First-principles data

Compound; Space group; Case; Functional; DOS within ~0.2 eV of E_F [states/eV per atom]
SrPd2Ge2; I4/mmm; (100) face, 4.4 Å film; DFT (PBEsol); 0.692